| crystal | symmetry | system | theory | average electron effective mass [m₀] |
|---|---|---|---|---|
| Ca<sub>2</sub>SiGeO<sub>6</sub> | Fm-3m | (1,1) superlattice | SCAN | 0.31 |
| CsLaCdS<sub>3</sub> | Cmcm | - | AM05 | 0.33 |